Calculated properties

Si(100)-p(2×2) (clean, buckled dimers), S atom (bonded to 2 O) of intact adsorbed SO2, adsorbed at a surface density of 0.85 × 10¹⁴ per cm²; HSE06 ΔSCF on r2SCAN+rVV10 geometries (remark: not checked against measurements; less sure, as electrons probably drifted into a level that the hole pulls down); S 2p3/2 CLS relative to S coordinated to 2 O in an isolated SO2 molecule -5.36 eV
amorphous SiO2 with 4.1 Si-CH3 groups/nm², S atom (in a molecule with no bond to the surface; bonded to 3 O and C) of intact adsorbed MeSO3H, adsorbed at a surface density of 0.69 × 10¹⁴ per cm²; HSE06 ΔSCF on r2SCAN+rVV10 geometries (remark: not checked against measurements; one small patch, and a learned potential made the glass); chemical shift ΔE_b of the S 2p3/2 core level relative to S with 3 O and one C as bonded neighbours in an isolated CH3SO3H molecule -1.62 eV
Cu(111) (clean surface), S atom (in C2H5S; bonded to C, and to 2 Cu of the surface) of the adsorbed product of the step EtSH → SEt* + H* (EtSH dissociates at a bond to H), adsorbed at a surface density of 1.14 × 10¹⁴ per cm²; RPBE ΔSCF on r2SCAN+rVV10 geometries (remark: not checked against measurements; the product may have lower forms); core-level S 2p3/2 binding-energy shift (relative to S bonded to H and C in gaseous EtSH, after adding the adsorbate-free surface's work function) -2.82 eV
bare Ge(100), with buckled dimers (p(2×2)), S atom (bonded to H and C, and to Ge of the surface) of intact adsorbed EtSH, coverage 0.78 per nm²; HSE06 ΔSCF on r2SCAN+rVV10 geometries (remark: not checked against measurements; less sure, as electrons probably drifted into a level that the hole pulls down); ΔBE(S 2p3/2) vs. S bonded to H and C in EtSH(g) -0.28 eV
Al2O3 (amorphous, 7.2 surface OH per nm²), S atom (in F2S; bonded to 2 F, and to O of the surface) of reacted SF4 (split into F2OS (with O from the slab, with no bond to the surface), HF (with H from the slab, with no bond to the surface) and F (on Al)), adsorbed at a surface density of 0.90 × 10¹⁴ per cm²; r2SCAN ΔSCF on r2SCAN+rVV10 geometries (remark: not checked against measurements; one small patch, and a learned potential made the glass; the surface is metastable, as it has a lower form; other products may be lower; less sure, as electrons probably drifted into a level that the hole pulls down); S 2p3/2 CLS relative to S coordinated to 4 F in an isolated SF4 molecule -3.30 eV; screening contribution to the S 2p3/2 binding energy shift with respect to S bound to 4 F atoms in gaseous SF4 -1.22 eV
clean GaAs(110), S atom (bonded to H and C, and to Ga of the surface) of intact adsorbed EtSH, adsorbed at a surface density of 0.74 × 10¹⁴ per cm²; r2SCAN ΔSCF on r2SCAN+rVV10 geometries (remark: not checked against measurements); ΔBE(S 2p3/2) vs. S bonded to H and C in EtSH(g) -0.62 eV; initial-state part of the S 2p3/2 shift (relative to S bonded to H and C in gaseous EtSH) 1.94 eV; final-state (screening) part of the S 2p3/2 shift (relative to S bonded to H and C in gaseous EtSH) -2.56 eV
hydroxylated (111) surface of bixbyite-type In2O3 with a bridging OH coverage of 3.4 nm⁻², S atom (in C2H5S; bonded to C, and to In of the surface; accepting 2 H bonds from O) of reacted EtSH (split into C2H5S (on In) and H (on O)), adsorbed at a surface density of 0.56 × 10¹⁴ per cm²; HSE06 ΔSCF on r2SCAN+rVV10 geometries (remark: not checked against measurements; other products may be lower); ΔBE(S 2p3/2) vs. S bonded to H and C in EtSH(g) -3.30 eV
clean AlN(10-10), S atom (in SH; bonded to H, and to Al of the surface) of reacted H2S (split into SH (on Al) and H (on N)), adsorbed at a surface density of 1.08 × 10¹⁴ per cm²; r2SCAN ΔSCF on r2SCAN+rVV10 geometries (remark: not checked against measurements; other products may be lower); S 2p3/2 CLS relative to S coordinated to 2 H in an isolated H2S molecule -3.52 eV; ΔBE_initial(S 2p3/2) vs. S bonded to 2 H in H2S(g) -1.34 eV; screening contribution to the S 2p3/2 binding energy shift with respect to S bound to 2 H atoms in gaseous H2S -2.18 eV
Rh(111) (clean surface), S atom (bonded to C, and to Rh of the surface) of intact adsorbed COS, adsorbed at a surface density of 1.01 × 10¹⁴ per cm²; r2SCAN ΔSCF on r2SCAN+rVV10 geometries (remark: not checked against measurements; at best metastable, as a reacted form is lower); S 2p3/2 binding energy plus the adsorbate-free surface's work function minus the 2p3/2 binding energy of S bonded to C in gaseous COS -2.03 eV; initial-state contribution to the S 2p3/2 core-level shift relative to S bonded to C in gas-phase COS, with the work function of the adsorbate-free surface added 1.37 eV; final-state term of ΔBE(S 2p3/2) vs. S bonded to C in gas-phase COS, after adding the work function Φ of the adsorbate-free surface -3.40 eV
clean RuAl(110), S atom (bonded to 2 H, and to 2 Ru of the surface) of intact adsorbed H2S, adsorbed at a surface density of 1.00 × 10¹⁴ per cm²; r2SCAN ΔSCF on r2SCAN+rVV10 geometries (remark: not checked against measurements; at best metastable, as a reacted form is lower); S 2p3/2 binding energy shift relative to S bonded to 2 H in gas-phase H2S, with the work function of the adsorbate-free surface added -1.16 eV; initial-state S 2p3/2 binding energy shift (vs. S bound to 2 H in gaseous H2S, work function of the adsorbate-free surface added) 2.73 eV; S 2p3/2 binding-energy shift due to final-state effects, relative to sulfur bonded to 2 hydrogen atoms in gaseous H2S, after adding the work function of the surface without adsorbates -3.89 eV
pristine surface of amorphous InGaZnO4, S atom (bonded to H and C, and to Ga of the surface) of intact adsorbed EtSH, adsorbed at a surface density of 0.86 × 10¹⁴ per cm²; r2SCAN ΔSCF on r2SCAN+rVV10 geometries (remark: not checked against measurements; one small patch, and a learned potential made the glass; at best metastable, as a reacted form is lower); ΔBE(S 2p3/2) vs. S bonded to H and C in EtSH(g) 0.33 eV; initial-state part of the S 2p3/2 shift (relative to S bonded to H and C in gaseous EtSH) 2.02 eV; final-state (screening) part of the S 2p3/2 shift (relative to S bonded to H and C in gaseous EtSH) -1.69 eV
W(110) (clean surface), S atom (in FS; bonded to F, and to 3 W of the surface) of reacted SF6 (split into FS (on W) and 5 × F (on W)), adsorbed at a surface density of 0.88 × 10¹⁴ per cm²; r2SCAN ΔSCF on r2SCAN+rVV10 geometries (remark: not checked against measurements; other products may be lower); S 2p3/2 binding energy shift relative to S bonded to 6 F in gas-phase SF6, with the work function of the adsorbate-free surface added -12.46 eV; initial-state S 2p3/2 binding energy shift (vs. S bound to 6 F in gaseous SF6, work function of the adsorbate-free surface added) -8.04 eV; S 2p3/2 binding-energy shift due to final-state effects, relative to sulfur bonded to 6 fluorine atoms in gaseous SF6, after adding the work function of the surface without adsorbates -4.42 eV
TiN(111) with a mixed O/OH termination (O:OH = 2:1) filling all sites of the next N layer, S atom (in F4S, which has no bond to the surface; bonded to 4 F) of reacted SF6 (split into F4S (with no bond to the surface) and 2 × F (on Ti)), adsorbed at a surface density of 1.08 × 10¹⁴ per cm²; RPBE ΔSCF on r2SCAN+rVV10 geometries (remark: not checked against measurements; an idealized termination; other products may be lower; a charge-transfer final state, so the main line may lie higher); S 2p3/2 binding energy shift relative to S bonded to 6 F in gas-phase SF6, with the work function of the adsorbate-free surface added -8.06 eV
0.25 ML O(fcc)/Ir(111)-(2×2), S atom (bonded to 2 O, and to O of the surface) of intact adsorbed SO2, adsorbed at a surface density of 0.98 × 10¹⁴ per cm²; RPBE ΔSCF on r2SCAN+rVV10 geometries (remark: not checked against measurements; a bond of the surface opens); S 2p3/2 binding energy shift relative to S bonded to 2 O in gas-phase SO2, with the work function of the adsorbate-free surface added -3.47 eV
hydroxylated monoclinic ZrO2(-111), with 4.5 bridging OH per nm², S atom (in CH3O3S; bonded to 3 O and C) of the adsorbed product of the step OH* + MeSO3H → O3SMe* + H2O, coverage 0.75 per nm²; PBEsol ΔSCF on r2SCAN+rVV10 geometries (remark: not checked against measurements; the product may have lower forms); chemical shift ΔE_b of the S 2p3/2 core level relative to S with 3 O and one C as bonded neighbours in an isolated CH3SO3H molecule -1.35 eV
bare MgO(100), S atom (in SH; bonded to H, and to Mg of the surface; accepting an H bond from O) of reacted H2S (split into SH (on Mg) and H (on O)), coverage 0.71 per nm²; HSE06 ΔSCF on r2SCAN+rVV10 geometries (remark: not checked against measurements; other products may be lower); S 2p3/2 CLS relative to S coordinated to 2 H in an isolated H2S molecule -4.67 eV
Ru(0001) (clean surface), S atom (in F3S; bonded to 3 F, and to Ru of the surface) of reacted SF6 (split into F3S (on Ru) and 3 × F (on Ru)), adsorbed at a surface density of 0.99 × 10¹⁴ per cm²; PBEsol ΔSCF on r2SCAN+rVV10 geometries (remark: not checked against measurements; other products may be lower); S 2p3/2 binding energy shift relative to S bonded to 6 F in gas-phase SF6, with the work function of the adsorbate-free surface added -7.40 eV
Mo(110) with half a monolayer of O adsorbed at three-fold hollows in a (2×1) pattern, S atom (in SH; bonded to H, and to 3 Mo of the surface) of reacted H2S (split into SH (on Mo) and H (on Mo)), adsorbed at a surface density of 0.89 × 10¹⁴ per cm²; PBEsol ΔSCF on r2SCAN+rVV10 geometries (remark: not checked against measurements; other products may be lower); S 2p3/2 binding energy shift relative to S bonded to 2 H in gas-phase H2S, with the work function of the adsorbate-free surface added -2.83 eV